## PbLiNaGeBr3Cl3 (R3), superlattice with a 2 + 2 repeat
r²SCAN0 results
calculated E_gap: 5.12 eV

## Y2SiGe (Amm2), superlattice with a 1 + 1 repeat
r2SCAN meta-GGA results
D(E) averaged from about 0.4 eV below to about 0.4 eV above EF: 0.473 states/eV per atom

## CoNiSi2 (Pmm2), 1 + 1 superlattice
PBEsol+DMFT results
calculated E_gap: 0.00 eV

## Am2O2BrCl (P21/m), superlattice with a 2 + 2 repeat
DFT (PBEsol) results
net magnetization: 2.00 μB per atom